First-principles data

Crystal; Symmetry; System; Theory; Remark; Result
Ti-Co compound TiCo; Pnma, orthorhombic; (100) slab, 5.2 Å film; DFT (r2SCAN); -; density of states within about 0.2 eV of the Fermi level 0.696 states/eV per atom
Ca-Au compound CaAu2; Imma, orthorhombic; neutral gold monovacancy (VAu), 24-atom cell, Ca-rich; PET-OMat-S (machine-learned potential); -; defect formation energy -0.15 eV
YNiGe (yttrium nickel germanide); Pnma, orthorhombic; substitutional tantalum impurity at the yttrium site (TaY), 1 in 8; DFT-PBEsol; -; substitution energy 1.72 eV
Nb-Pd-Zn compound NbPd6Zn; P4/mmm, tetragonal; neutral palladium monovacancy (VPd) (next to 2 Nb, 8 Pd and 2 Zn), 32-atom cell; DFT (r2SCAN); -; "mean outward shift of the defect site's first shell of neighbours -0.049 Å; largest shift of a host atom 0.102 Å"
Mn3Re3Cd2Ge4; Cmmm; -; MACE-MPA-0 (machine-learned potential); -; energy of formation 0.21 eV/atom
Hf2Ta3Si4; P21/c; neutral Si vacancy (next to 3 Hf, 1 Si and 5 Ta), 36-atom cell; DFT (r2SCAN); -; density of states within about 0.4 eV of the Fermi level 0.282 states/eV per atom
Li2InGaS4 (lithium indium gallium sulfide); I-4, tetragonal; -; hybrid DFT (HSE06); -; mean electron mass 0.33 m_e
Zn8Se3Te5; P3m1, trigonal; substitutional phosphorus impurity at the tellurium site (PTe) (site 5 of 5), 1 in 15; DFT (r2SCAN); -; "lattice constant a 4.167 Å; lattice constant c 27.59 Å; mean distance from the doped site to its 4 nearest neighbours 2.314 Å; change in volume per atom -1.684 %"
K2NbSnO6 (potassium niobium tin oxide); Fm-3m, cubic; substitutional lead impurity at the tin site (PbSn), 1 in 4; r2SCAN+SOC; doubtful: it includes the strain energy of another functional's geometry; substitution energy 3.28 eV
Y3Zr2N4 (yttrium zirconium nitride); P-3m1, trigonal; substitutional niobium impurity at the zirconium site (NbZr), 1 in 8; r2SCAN+rVV10; -; density of states within about 0.4 eV of the Fermi level 0.363 states/eV per atom
BaBiBO4; P-1, triclinic; neutral boron monovacancy (VB), 28-atom cell, from the pure elements; DFT-PBEsol; -; defect formation energy 9.13 eV
Hf3Zr3NiSb2 (hafnium zirconium nickel antimonide); P31m, trigonal; neutral zirconium-on-hafnium antisite (ZrHf), 27-atom cell, from the pure elements; hybrid DFT (HSE06); doubtful: it includes the strain energy of another functional's geometry; defect formation energy -0.04 eV
PbAl2S4 (lead aluminum sulfide); P4/nbm, tetragonal; -; PET-MAD-S 1.6 (machine-learned potential); -; volume 23.3 Å³/atom
Cs2CeBr6 (cesium cerium bromide); P-3m1, trigonal; -; DFT-PBEsol; -; volume 36.5 Å³/atom
Ba2YOsO6; Fm-3m; (110) surface, 5.9 Å film; DFT (r2SCAN); not the ground state; surface energy 1.51 J/m2
TiMnRh2; P4/mmm; -; DFT (r2SCAN); -; "density of states within about 0.4 eV of the Fermi level 0.295 states/eV per atom; spin polarisation near the Fermi level 8.93 %; largest spin moment on one atom 4.139 μB"